compound	symmetry	theory	longitudinal speed of sound in a polycrystal [km/s]	transverse speed of sound in a polycrystal [km/s]	elastic Debye temperature [K]	expt.
NbW<sub>3</sub>	Fm-3m, no. 225	AM05	5.259	2.776	366.9	-
spinel ZnIn<sub>2</sub>O<sub>4</sub>	Fd-3m, no. 227	AM05	5.828	2.970	421.8	-
rock-salt InN	Fm-3m	PET-OMAD-S (machine-learned potential)	5.988	3.424	487.1	InN (P63mc): Debye temperature 674 K (300 K)
Al<sub>2</sub>In<sub>4</sub>SbAs<sub>4</sub>P	P1, no. 1	SevenNet-0 (machine-learned potential)	3.989	2.048	225.2	-
ZB GaAs	-	GGA-PBEsol	4.924	2.829	328.8	longitudinal speed of sound 5.24 km/s, transverse speed of sound 3.35 km/s (300 K), Debye temperature 346 K (zincblende, from elastic constants)
rock-salt ZnO	-	r²SCAN	6.486	3.276	512.5	ZnO (P63mc): longitudinal speed of sound 6.33 km/s, transverse speed of sound 2.945 km/s (300 K); ZnO (wurtzite, P63mc): Debye temperature 415.8 K (single crystal, 293 K, from elastic constants, ultrasonic pulse)
RbCdBr3	Pm-3m	r²SCAN	3.298	1.750	180.8	-
face-centered cubic Ir	-	SevenNet-l3i5 (machine-learned potential)	4.859	2.365	324.0	longitudinal speed of sound 5380 m/s, or 5.38 km/s (fcc, 293 K), transverse speed of sound 3.145 km/s (298 K, quasi-isotropic), Debye temperature 425 K (fcc, 0 K)
In<sub>2</sub>AlGaO<sub>6</sub>	R3, no. 146	GGA-PBEsol	6.682	3.627	547.6	-
Na<sub>2</sub>Mg<sub>2</sub>SbP	Cm, no. 8	GGA-PBEsol	4.083	2.373	258.6	-
rock-salt CaS	Fm-3m, no. 225	vdW-DF-cx	6.700	4.031	468.4	-
rock-salt ScN	Fm-3m, no. 225	GGA-PBEsol	9.882	6.152	902.8	Debye temperature 721 K
InGaAl4N6	Cm	GGA-PBEsol	8.346	4.675	688.9	-
AlInPSb	Cm, no. 8	PET-MAD-S 1.6 (machine-learned potential)	4.617	2.532	279.4	-
In<sub>2</sub>Al<sub>2</sub>SbPAs<sub>2</sub>	Pm, no. 6	MACE-MPA-0 (machine-learned potential)	4.590	2.400	267.2	-
Zn<sub>2</sub>ScInAl<sub>2</sub>O<sub>8</sub>	C2/m, no. 12	GGA-PBEsol	7.340	3.960	594.7	-